| formula | space group | system | theory | remark | result |
|---|---|---|---|---|---|
| 4H-CSi | P6$_{3}$mc, #186 | point defect $\mathrm{O_{i}}$, net spin 1 μB at charge +1 and 0 μB at charge 0, in a metastable form at charge 0 | HSE06 hybrid DFT | the carrier changes its orbital on the way; from an extrapolated curve; such barriers missed their lab check, and real ones can be far lower | ΔE$_{b}$ for hole capture, q = 0 (classical, from potential energy curves along the configuration coordinate) 0.18 eV; non-radiative hole-capture barrier by Marcus theory, starting from charge state 0 0.10 eV |
| GaN | - | point defect $\mathrm{K_{Ga}}$, net spin 2 μB at charge 0 and 1 μB at charge -1 | r2SCAN meta-GGA | the spin is unsure; from an extrapolated curve; such barriers missed their lab check, and real ones can be far lower | ΔE$_{b}$ for hole capture, q = -1 (classical, from potential energy curves along the configuration coordinate) 0.19 eV |
| monoclinic HfO$_{2}$ | - | point defect $\mathrm{Rh_{Hf}}$, net spin 3 μB at charge +2 and 2 μB at charge +1 | HSE06 hybrid DFT | the same atoms are lower as another defect; the spin is unsure; the host also self-traps holes; such barriers missed their lab check, and real ones can be far lower | ΔE$_{b}$ for hole capture, q = +1 (classical, from potential energy curves along the configuration coordinate) 0.12 eV |
| β-N$_{4}$Si$_{3}$ | - | point defect $\mathrm{Ge_{N}}$, on the N site with 3 Si neighbours at a mean 1.73 Å, net spin 1 μB at charge 0 and 0 μB at charge -1, in a metastable form at charge -1 | HSE06 hybrid DFT | one charge is never the lowest (negative U); such barriers missed their lab check, and real ones can be far lower | E$_{b}$,n (classical, CC diagram, q = 0 before capture) 0.27 eV; ΔE$_{b}$ for e⁻ capture (Marcus), initial charge state 0 0.26 eV |
| baddeleyite (O$_{2}$Zr) | - | point defect $\mathrm{Ge_{Zr}}$, net spin 1 μB at charge -1 and 0 μB at charge -2 | DD-r2SCAN | one charge is never the lowest (negative U); the host also self-traps holes; such barriers missed their lab check, and real ones can be far lower | ΔE$_{b}$ for hole capture, q = -2 (classical, from potential energy curves along the configuration coordinate) 2.01 eV; non-radiative hole-capture barrier by Marcus theory, starting from charge state -2 1.70 eV |
| β-Ga2O3 | C2/m | W on Ga's site, on the Ga site with 6 O neighbours at a mean 2.00 Å, net spin 1 μB at charge +2 and 2 μB at charge +1 | r2SCAN meta-GGA | the host also self-traps holes; such barriers missed their lab check, and real ones can be far lower | ΔE$_{b}$ for hole capture, q = +1 (classical, from potential energy curves along the configuration coordinate) 0.49 eV |
| Si | - | $\mathrm{H_{i}}$-$\mathrm{Ag_{Si}}$ pair, net spin 1 μB at charge -1 and 0 μB at charge -2 | HISS | this level is far from its measurements; such barriers missed their lab check, and real ones can be far lower | E$_{b}$,n (classical, CC diagram, q = -1 before capture) 0.01 eV; ΔE$_{b}$ for e⁻ capture (Marcus), initial charge state -1 0.02 eV |
| α-quartz SiO2 | P3221 | P on Si's site next to a vacancy of O, net spin 0 μB at charge +1 and 1 μB at charge 0, in a metastable form at charge 0 | HISS | the carrier changes its orbital on the way; from an extrapolated curve; such barriers missed their lab check, and real ones can be far lower | E$_{b}$,n (classical, CC diagram, q = +1 before capture) 0.00 eV |
| InGaZnO4 | P2/m | interstitial F next to interstitial H, with its cations ordered, net spin 1 μB at charge +1 and 0 μB at charge 0 | HISS | the same atoms are lower as another defect; such barriers missed their lab check, and real ones can be far lower | E$_{b}$,n (classical, CC diagram, q = +1 before capture) 0.34 eV; ΔE$_{b}$ for e⁻ capture (Marcus), initial charge state +1 0.47 eV; ΔE$_{b}$ for hole capture, q = 0 (classical, from potential energy curves along the configuration coordinate) 0.02 eV; non-radiative hole-capture barrier by Marcus theory, starting from charge state 0 0.03 eV |
| α-Al$_{2}$O$_{3}$ | R$\bar{3}$c, #167 | point defect $\mathrm{O_{i}}$, net spin 1 μB at charge -1 and 0 μB at charge -2 | HSE06 hybrid DFT | one charge is never the lowest (negative U); such barriers missed their lab check, and real ones can be far lower | E$_{b}$,n (classical, CC diagram, q = -1 before capture) 0.18 eV; ΔE$_{b}$ for e⁻ capture (Marcus), initial charge state -1 0.19 eV; non-radiative hole-capture barrier by Marcus theory, starting from charge state -2 0.09 eV |
| zinc-blende GeSi | - | point defect $\mathrm{Si_{i}}$, an ordered alloy, net spin 0 μB at charge +2 and 1 μB at charge +1 | HISS | it has rearranged away from the named sites; one charge is never the lowest (negative U); one vibration describes it poorly; such barriers missed their lab check, and real ones can be far lower | ΔE$_{b}$ for hole capture, q = +1 (classical, from potential energy curves along the configuration coordinate) 0.00 eV |
| HfZrO4 | Pc | Mg on Hf's site, net spin 1 μB at charge +1 and 0 μB at charge 0, in a metastable form at charge 0 | DD-r2SCAN | the same atoms are lower as another defect; the host also self-traps holes; from an extrapolated curve; such barriers missed their lab check, and real ones can be far lower | ΔE$_{b}$ for hole capture, q = 0 (classical, from potential energy curves along the configuration coordinate) 0.01 eV; non-radiative hole-capture barrier by Marcus theory, starting from charge state 0 0.01 eV |